{"compound": "Sc₂PbZrO₆", "space_group": "P4/mmm, No. 123", "method": "mBJ", "remark": "doubtful", "mh* (harmonic average over directions) [m_0]": 1.456}
{"compound": "SnSi₄C₅", "space_group": "P3m1, No. 156", "method": "PBE", "mh* (harmonic average over directions) [m_0]": 0.604, "polycrystalline shear modulus in the Voigt-Reuss-Hill approximation [GPa]": 150.0, "isotropic Young's modulus in the Voigt–Reuss–Hill (VRH) scheme [GPa]": 355.4, "elastic stiffness constant C11 [GPa]": 407.1, "elastic stiffness constant C12 [GPa]": 91.44}
{"compound": "10H-silicon carbide", "space_group": "P3m1, No. 156", "system": "uniaxial strain ε = +3.6% along [11̄00]", "method": "GFN1-xTB (tight binding)", "mh* (harmonic average over directions) [m_0]": 1.014, "energy difference ΔE with respect to the unstrained lattice [meV per atom]": 15.53, "axial stress under uniaxial loading (tensile positive) [GPa]": 12.19, "measured": "unstrained SiC (6H, P63mc): hole mass = 1 m_e (single overall value)"}
{"compound": "Mo2SSe3", "space_group": "Pmn21", "system": "-0.8% biaxial strain in the (001) plane", "method": "r2SCAN+D3(BJ)", "mh* (harmonic average over directions) [m_0]": 0.916, "energy difference ΔE with respect to the unstrained lattice [meV per atom]": 2.103, "average in-plane normal stress (+ tensile, − compressive) [GPa]": -1.988}
{"compound": "TiSiC₂", "space_group": "P4̄m2, No. 115", "method": "rVV10", "mh* (harmonic average over directions) [m_0]": 1.226}
{"compound": "tetragonal BaTiO3", "space_group": "P4mm", "system": "-1.2% biaxial strain in the (110) plane", "method": "PBE", "remark": "doubtful", "mh* (harmonic average over directions) [m_0]": 1.252}
{"compound": "tin nitride", "space_group": "P31c, No. 159", "method": "PBEsol", "remark": "doubtful: the gap is so narrow that the bands may be inverted", "mh* (harmonic average over directions) [m_0]": 1.489}
{"compound": "calcium lanthanum sulfide", "space_group": "I4̄2d, No. 122", "method": "PBEsol", "mh* (harmonic average over directions) [m_0]": 0.797}
{"compound": "Sn₂CdZnO₄", "space_group": "Pm, No. 6", "method": "LDA", "remark": "doubtful", "mh* (harmonic average over directions) [m_0]": 1.764}
{"compound": "Pb₄SSe₂Te", "space_group": "C2/m, No. 12", "system": "uniaxial strain ε = +1% along [010]", "method": "LDA (VWN)", "remark": "doubtful: the gap is so narrow that the bands may be inverted", "mh* (harmonic average over directions) [m_0]": 0.109}
{"compound": "bismuth scandate", "space_group": "R3c, No. 161", "system": "under biaxial strain of -1.5% in the (0001) plane, other dimensions fixed", "method": "LDA+SOC", "mh* (harmonic average over directions) [m_0]": 1.566}
{"compound": "Sr₂HfSiO₆", "space_group": "Fm3̄m, No. 225", "method": "LDA", "remark": "doubtful", "mh* (harmonic average over directions) [m_0]": 1.109}
{"compound": "Cd₂SnGeO₆", "space_group": "R3, No. 146", "method": "PBE", "remark": "doubtful", "mh* (harmonic average over directions) [m_0]": 2.490}
{"compound": "zircon-type scandium phosphate", "method": "r2SCAN", "remark": "doubtful", "mh* (harmonic average over directions) [m_0]": 2.427}
{"compound": "GaI3O9", "space_group": "P63", "system": "+1.2% biaxial strain in the (0001) plane", "method": "PBE", "remark": "doubtful", "mh* (harmonic average over directions) [m_0]": 7.672}
{"compound": "Na2Mg2CS", "space_group": "P4mm", "method": "PBEsol", "mh* (harmonic average over directions) [m_0]": 0.937, "polycrystalline shear modulus in the Voigt-Reuss-Hill approximation [GPa]": 24.04, "isotropic Young's modulus in the Voigt–Reuss–Hill (VRH) scheme [GPa]": 61.06, "elastic stiffness constant C11 [GPa]": 103.2, "elastic stiffness constant C12 [GPa]": 5.75}